Within OFR2, N incorporated on the O sublattice (N_{O}) (4-fold site) in Y6UO12 (R-3, #148) (1 in 24) is found to have a total spin moment ms of the cell of 1 Bohr magnetons and a largest local magnetic moment (spin contribution) of 0.561 Bohr magnetons.